{"compound": "HfNi2Si2", "space_group": "I4/mmm", "method": "DFT-r2SCAN", "bulk resistivity × MFP, c direction [10⁻¹⁶ Ω m²]": 7.110}
{"compound": "Cu3Te2", "space_group": "P4mm, no. 99", "system": "constrained to the Ag3Te2 lattice", "method": "DFT-r2SCAN", "remark": "doubtful: a control may not isolate what it is meant to, or may not be quite as described", "bulk resistivity × MFP, c direction [10⁻¹⁶ Ω m²]": 100.4}
{"compound": "BaCu2GaGe", "space_group": "I-4m2, no. 119", "method": "DFT-r2SCAN", "bulk resistivity × MFP, c direction [10⁻¹⁶ Ω m²]": 30.21}
{"compound": "NOTa4", "space_group": "I-4m2, no. 119", "system": "constrained to the Ta4CN lattice", "method": "DFT-PBEsol", "bulk resistivity × MFP, c direction [10⁻¹⁶ Ω m²]": 13.00}